Computed values

W2CoPt (Pmm2, no. 25), 4 GPa by optB86b-vdW => D(E) averaged from about 0.2 eV below to about 0.2 eV above EF 0.574 states/eV per atom, average Fermi velocity 4.490 10⁵ m/s
vanadia (V2O5) (I4/mmm, no. 139), keeping the Ta2O5 lattice by DFT-PBE => D(E) averaged from about 0.2 eV below to about 0.2 eV above EF 0.389 states/eV per atom
PbHfH6 (C2/m, no. 12), keeping the CaHfH6 lattice by DFT-r2SCAN => D(E) averaged from about 0.2 eV below to about 0.2 eV above EF 0.073 states/eV per atom
CdTaO3 (Pm-3m, no. 221), keeping the HgTaO3 lattice by vdW-DF => D(E) averaged from about 0.2 eV below to about 0.2 eV above EF 0.421 states/eV per atom
MnCoAs (P4/nmm, no. 129) by AM05 (remark: doubtful) => D(E) averaged from about 0.2 eV below to about 0.2 eV above EF 0.357 states/eV per atom, spin polarisation of the electronic states near the Fermi level -23.05 %
SrAg2Hg (Cmcm), +2.4% uniaxial strain along [001] by DFT (LDA) => D(E) averaged from about 0.2 eV below to about 0.2 eV above EF 0.406 states/eV per atom
ZrTaTi2Si4 (Pmm2, no. 25), 9 GPa by DFT-PBE => D(E) averaged from about 0.2 eV below to about 0.2 eV above EF 0.504 states/eV per atom
antiperovskite MnFe3N, -1% [110] uniaxial strain by DFT (LDA) => D(E) averaged from about 0.2 eV below to about 0.2 eV above EF 1.106 states/eV per atom, spin polarisation of the electronic states near the Fermi level -12.26 %, largest single-site spin moment (m_max) 3.707 μ_B, strain energy 0.612 meV/atom, uniaxial stress (+ tensile, − compressive) -1.271 GPa
CoCdB2 (Amm2), at 5 GPa by DFT-PBEsol => D(E) averaged from about 0.2 eV below to about 0.2 eV above EF 0.518 states/eV per atom, average Fermi velocity 3.038 10⁵ m/s
HfTiN2 (P-6m2, no. 187) by LAK => D(E) averaged from about 0.2 eV below to about 0.2 eV above EF 0.269 states/eV per atom, average Fermi velocity 4.912 10⁵ m/s
CuCo2CrO4 (C2/m, no. 12), (001)-plane biaxial strain: -1% by DFT-PBEsol => D(E) averaged from about 0.2 eV below to about 0.2 eV above EF 0.236 states/eV per atom, spin polarisation of the electronic states near the Fermi level 19.02 %, largest single-site spin moment (m_max) 3.269 μ_B, strain energy 2.602 meV/atom, avg. in-plane stress (+ = tension) -3.815 GPa
FePtMnNi (Pmmm, no. 47) by DFT-PBE => D(E) averaged from about 0.2 eV below to about 0.2 eV above EF 1.092 states/eV per atom, average Fermi velocity 3.000 10⁵ m/s, spin polarisation of the electronic states near the Fermi level -41.69 %, largest single-site spin moment (m_max) 3.344 μ_B
Li2CuBi (Fm-3m) by r2SCAN+D3(BJ) => D(E) averaged from about 0.2 eV below to about 0.2 eV above EF 0.299 states/eV per atom, average Fermi velocity 7.415 10⁵ m/s
CoCd (P-6m2, no. 187) by DFT-PBEsol => D(E) averaged from about 0.2 eV below to about 0.2 eV above EF 1.263 states/eV per atom, average Fermi velocity 2.423 10⁵ m/s, spin polarisation of the electronic states near the Fermi level -73.64 %, largest single-site spin moment (m_max) 1.533 μ_B
AuPd4In3 (P-6m2) by DFT-PBEsol (remark: doubtful) => D(E) averaged from about 0.2 eV below to about 0.2 eV above EF 0.629 states/eV per atom
Ba2TiRuO6 (P4/mmm, no. 123), 6 GPa by DFT-r2SCAN => D(E) averaged from about 0.2 eV below to about 0.2 eV above EF 0.141 states/eV per atom, spin polarisation of the electronic states near the Fermi level -78.19 %